Compound  System  Functional  Remark  O 1s binding energy relative to the Fermi level, calibrated to one measured line [eV]
W(001)/orthorhombic Hf$_{0.5}$Zr$_{0.5}$O$_2$/W(001) stack  O atom (bonded to 1 W at 2.00 Å and 3 Zr at 2.12 to 2.44 Å; 1.9 Å into the orthorhombic Hf0.5Zr0.5O2 from the electrode's outer plane that the polarization points away from) in a stack  LAK ΔSCF on r²SCAN geometries  atoms' shifts narrowly missed their lab check; one small model of the interface; the oxide's binding energies are probably too high  530.63